Computed values

surface reaction CH3CC* → CH2CC* + H* on the Ni-terminated δ-Ni2Si(100) surface (axes b < a < c) | RPBE//rev-vdW-DF2 | Ea from the adsorbed reactant 1.25 eV
scission of SiN(CH3)2* into N(CH3)2* and Si* on an Si-terminated NbSi2(10-12) surface | rev-vdW-DF2 (remark: this method missed its lab check; a lower path, on which other bonds change too, may exist) | Ea from the adsorbed reactant 0.82 eV
reaction Co(cyclo[CCHCHCHCH])(Cp)* → Co(Cp)* + cyclo[CCHCHCHCH]* on Co(0001) | r2SCAN+rVV10//rev-vdW-DF2 (remark: the same calculation in rev-vdW-DF2 missed its lab check; its magnetic state may differ from rev-vdW-DF2's; the saddle has no imaginary mode on a rigid slab; the top lies below the separated reactants or products) | Ea from the adsorbed reactant 0.72 eV
the reaction NH2NH* → NH2N* + H* on Ni(111) | r2SCAN+rVV10//rev-vdW-DF2 (remark: the same calculation in rev-vdW-DF2 missed its lab check) | Ea from the adsorbed reactant 1.34 eV
the reaction CH3CH(CH3)NCCHN* → CH3C(CH3)NCCHN* + H* on Co/Si-terminated CoSi(100) | RPBE//rev-vdW-DF2 | Ea from the adsorbed reactant 1.20 eV
scission of surface-bound CHOH into surface-bound CH and OH on the Al termination of θ-CuAl2(001) | RPBE//rev-vdW-DF2 | Ea from the adsorbed reactant 0.33 eV
the reaction Ta(NH)F2* → Ta(HF)NF* on N-terminated ε-TaN(10-11) | r2SCAN+rVV10//rev-vdW-DF2 (remark: the same calculation in rev-vdW-DF2 missed its lab check) | Ea from the adsorbed reactant 2.28 eV
MoHCl4(ads) → MoCl4(ads) + H(ads) on the Mo(110) surface | rev-vdW-DF2 (remark: this method missed its lab check; the saddle is mainly another motion than the bond's breaking) | Ea from the adsorbed reactant 0.39 eV